- AuSn2Sb (space group #166), neutral interstitial H atom (H_i), supercell of 28 atoms: DFT-HSE06 density of states within about 0.4 eV of the Fermi level 0.360 states/eV per atom
- ZrSe (space group #194): DFT-r2SCAN volume 20.0 Å³/atom
- Ta10Ge5Si (space group F222), W substituting for Ta (4-fold site), 1 in 20: SCAN+rVV10 (remark: doubtful: it includes the strain energy of another functional's geometry) substitution energy 0.98 eV
- Au2In, (101) film, about 9 Å thick: HSE12 calculated band gap 0.00 eV
- HgSn3SbP (space group #11): SevenNet-l3i5 (machine-learned potential) shear modulus (Hill average) 4.41 GPa, Young's modulus (Hill average) 12.46 GPa, Poisson's ratio (Hill average) 0.413, longitudinal speed of sound in a polycrystal 2.100 km/s, transverse speed of sound in a polycrystal 0.807 km/s, elastic Debye temperature 88.70 K
- CoRu5Ni6Cu3 (space group #157): PET-OMat-S (machine-learned potential) volume 12.1 Å³/atom
- Ba3SrNb2O9 (space group #164), Pt substitutional on Nb (Pt_Nb), 1/4 substitution: PET-OMat-S (machine-learned potential) substitution energy 7.89 eV
- MgFe6P4 (space group P-6m2), neutral O interstitial, 33-atom cell: DFT-PBEsol spin polarisation near the Fermi level -1.95 %, largest spin moment on one atom 0.127 μB
- CaAg2Zn2 (space group I4/mmm): PET-MAD-S 1.6 (machine-learned potential) volume 20.0 Å³/atom
- Y6BiO12 (space group #148), N substitutional on O (N_O) (4-fold site), doped with 8.33% nitrogen: AM05 density of states within about 0.4 eV of the Fermi level 0.037 states/eV per atom
- Pt3TiTeSe7 (space group Cm): HSEsol calculated band gap 0.00 eV
- NaLi2LaP2 (space group #164): HISS calculated smallest direct gap 1.986 eV
- K2LiAlH6 (space group #225), neutral H vacancy defect (Vac_H), 40-atom cell, μi = μi(pure element): MACE-MPA-0 (machine-learned potential) formation energy 1.02 eV
- CaAgF4 (space group C2/c), neutral F interstitial, 24-atom cell, from the pure elements: MS0 (remark: doubtful: it includes the strain energy of another functional's geometry) formation energy -1.26 eV
- Mn2CoAl3 (space group #123), Ge substitutional on Al (Ge_Al) (12-fold site), 1/12 substitution: DFT-PBEsol lattice constant a 2.756 Å, lattice constant c 9.634 Å, mean distance from the doped site to its 12 nearest neighbours 2.622 Å, change in volume per atom -0.354 %
- SiBi4Te7 (space group P-3m1), Pb substituting for Bi (site 1 of 2), 1 in 16: r²SCAN+rVV10 substitution energy -0.05 eV
- Ru2CuAl6 (space group #12), (100) face, 16.7 Å thick: MACE-MPA-0 (machine-learned potential) surface energy 1.38 J/m2
- SrPtGa3 (space group #63): MACE-MPA-0 (machine-learned potential) formation energy -0.69 eV/atom
- Ge8SSe2Te5 (space group P1): DFT-HSE06 calculated widest gap near the Fermi level 0.642 eV, calculated gap between filled and empty levels 0.642 eV
- GeBi2Te4 (space group #166), Si substitutional on Te (Si_Te) (3-fold site), doped with 6.25% silicon: rVV10 calculated widest gap near the Fermi level 0.316 eV, calculated gap between filled and empty levels 0.000 eV [experiment: undoped GeBi2Te4 (R-3m): band gap = 0.18 eV]
- K2AuSb (space group #63), neutral Sb vacancy defect (Vac_Sb), supercell of 32 atoms: DD-r²SCANH (remark: doubtful: the k-mesh, or the interpolation on it, may be too coarse) calculated widest gap near the Fermi level 0.810 eV
- ordered Hf0.5Zr1.5CrMn3 (space group #160): DFT-PBEsol magnetic moment 0.33 μB/atom
- chalcopyrite AgInS2 (space group I-42d), Mo substituting for Ag, 1 in 8: r²SCAN+rVV10 (remark: doubtful) net spin moment of the cell 0.185 μB, largest spin moment on one atom 0.063 μB
- Pd3AuBi6Sb2 (space group #148), Hg substitutional on Au (Hg_Au), 1/4 substitution: DFT-PBEsol substitution energy 0.58 eV
- Na5AuBr2Cl2 (space group #12): DFT-PBEsol volume 24.4 Å³/atom
- TiCr3CuTe8 (space group #160): DFT-HSE06 formation energy -0.50 eV/atom
- ordered ScTe0.5Se0.5 (space group #187), (11-20) face, 5.8 Å thick: DFT-r2SCAN work function 3.22 eV
- ordered BiAl0.5Ga0.5O3 (space group #27): r²SCAN+D4 (remark: doubtful: it includes the strain energy of another functional's geometry) formation energy -2.07 eV/atom
- monoclinic Nb6C5, Bi substitutional on Nb (Bi_Nb) (site 2 of 2), 1/18 substitution: DFT-r2SCAN density of states within about 0.4 eV of the Fermi level 0.319 states/eV per atom
- ε-titanium monoxide: GFN1-xTB (tight binding) density of states within about 0.4 eV of the Fermi level 1.364 states/eV per atom
- Pt2Pd2Ni5 (space group #12): DFT-HSE06 (remark: doubtful: it includes the strain energy of another functional's geometry) formation energy -0.25 eV/atom
- MgSc3Au2 (space group #26): DFT-r2SCAN lattice constant a 4.637 Å, lattice constant b 8.412 Å, lattice constant c 6.408 Å